Calculated properties

fluorosilicate glass (SiOF) with 7% F (modelled as Si36F8O68), reaction Si-F + HCl → Si-Cl + HF of one molecule with one Si-F bond, at one 1.57 Å bond picked as typical, with the attacked Si bonded to 1 F and 3 O, and the leaving F to 1 Si, in the product by r2SCAN+rVV10 (remark: the glass is a bond-switching model) -> Si–Cl_mol distance at the attacked Si 2.01 angstrom